Computed values

Compound  Space group  Case  Functional  Remark  Result
Ge2N2O  Cm  -  HSE06@PBE  -  theoretical widest gap in the density of states around EF 4.296 eV; theoretical electronic gap between occupied and empty levels 4.296 eV
W2GeSi3 (010)  Amm2  6.9 Å film  PBEsol  -  mean nearest-neighbour distance 2.534 Å; geometric slab thickness excluding atomic radii 5.049 Å; shortest interatomic contact 2.467 Å
MgCdS2  P3m1  neutral interstitial S, 36-atom cell, from the pure elements  PET-OMAD-S (machine-learned potential)  -  E_f 1.26 eV
VCrCl6  -  nanosheet  PBE  -  net magnetic moment μ 0.62 μB/atom
WAs  P63mc  (10-10) surface, 10.5 Å film  PET-OMAD-S (machine-learned potential)  -  surface energy per unit area 0.12 J/m2
In2AlSb2As  P3m1  neutral Sb vacancy (next to 4 In), 24-atom cell  PBEsol+D3(BJ)  doubtful: the moment doesn't fit the electron count, so bands are partly filled on this k-mesh  net spin magnetization integrated over the cell 0.664 Bohr magnetons; largest local magnetic moment (spin contribution) 0.039 Bohr magnetons
BaSrHf2O6  Cmmm  Fe substituting for Hf, 25% Fe  r2SCANh  -  theoretical electronic gap between occupied and empty levels 0.000 eV; net spin magnetization integrated over the cell 4 Bohr magnetons; largest local magnetic moment (spin contribution) 3.732 Bohr magnetons
TaNbC2  R-3m  neutral missing Ta atom, 28-atom cell  PBEsol  -  electronic DOS in a window of about ±0.4 eV centered on the Fermi energy 0.289 states/eV per atom
Ta2O5 (010)  Cmmm  12.9 Å film  LDA  -  IP 5.91 eV
TlInP2S7  C2  -  SevenNet-0 (machine-learned potential)  -  E_f -0.38 eV atom⁻¹
GaS  -  As-for-S substitution in a sheet, under +1.2% of biaxial strain in its plane, 25% As  TPSS  doubtful: the moment doesn't fit the electron count, so bands are partly filled on this k-mesh  net spin magnetization integrated over the cell 0.662 Bohr magnetons; largest local magnetic moment (spin contribution) 0.122 Bohr magnetons
fcc LaH3  -  -  PBE  doubtful: it includes the strain energy of another functional's geometry  E_f -0.49 eV atom⁻¹